Simulation summary

reaction Ru(Me-amd)2* + O* → Ru(Me-amd)* + CH3NC(CH3)(O)NCH3* on Ru(0001), Me-amd: N,N'-dimethylacetamidinate
functional: rev-vdW-DF2
remark: the saddle is only one stage's, and another may be higher; the barrier may be too low, as DFT didn't follow the whole path; DFT didn't follow the whole path
ruthenium-nitrogen distance in the activated complex (bond being broken): 2.64 Å
carbon-oxygen distance in the activated complex (bond being formed): 1.39 Å
imaginary frequency of the transition state (magnitude, rigid slab): 116 cm^-1
q_ads(TS), net Bader charge: -0.64 e
zero-point energy correction to the forward activation energy: -0.02 eV

reaction Ru(Me-amd)* → Ru* + Me-amd* on Al-terminated RuAl(100), Me-amd: N,N'-dimethylacetamidinate
functional: rev-vdW-DF2
ruthenium-nitrogen distance in the activated complex (bond being broken): 2.43 Å
imaginary frequency of the transition state (magnitude, rigid slab): 40 cm^-1
q_ads(TS), net Bader charge: -2.34 e
zero-point energy correction to the forward activation energy: -0.05 eV